Within RPBE//r²SCAN+rVV10, the reaction (O)2SiH(NMe2)* + H2O → (O)2SiH(OH)* + HNMe2 (co-reactant's ligand exchange; following O-H* + SiH(NMe2)3 → O-SiH(NMe2)2* + HNMe2 and then O-H* + O-SiH(NMe2)2* → (O)2SiH(NMe2)* + HNMe2; the grafted Si is bonded to two O of the surface) on a-SiO2 surface with an areal OH density of 4.1 × 10¹⁴ cm⁻² (1.45 nm² cell) (remark: r2SCAN+rVV10 missed its lab check on barriers; one patch of a glass that a learned potential made) is found to have a reaction barrier with respect to the adsorbed initial state of 0.79 eV, a transition-state energy relative to the separated reactants of 0.70 eV, a transition-state energy relative to the adsorbed products of 1.36 eV and an overall barrier for reaction and desorption, taken as the largest uphill energy difference from any earlier to any later state of 0.79 eV.